Computed values

Y2ZrIr3 [P-3m1] was studied in PET-OMat-S (machine-learned potential) (remark: without LO-TO splitting), where its highest-frequency Γ mode without LO–TO splitting equals 194 cm^-1.
RbHI2 [I4/mcm] was studied in HSE06+BSE, where its Eb^exc of the direct-exciton ground state equals 0.743 eV, its spectral position of the lowest-energy bright exciton equals 4.095 eV and its refractive index at λ = 589 nm from the Bethe–Salpeter equation equals 2.120.